MgCdCuInSe4 [Cm] by HSE12s => excess enthalpy over a mechanical mixture of Cm Mg2CuInSe4 and Cm Cd2CuInSe4 -0.268 meV per atom